* FeTaAs (Pnma, No. 62): PBE E_f -0.39 eV per atom
* K2TiO3 (Cmcm): HSE06 E_f -2.50 eV per atom; vs experimental value: formation enthalpy -1610 kJ/mol
* Ta₂PbRb₂O₇ (I4/mmm, No. 139): r²SCAN E_f -2.59 eV per atom
* In₄Pd₄Li₃ (Pm, No. 6): r²SCAN+rVV10 E_f -0.54 eV per atom